Computed values

compound  symmetry  method  computed band gap [eV]
ScNb2O6  P21/c  HSE06  0.00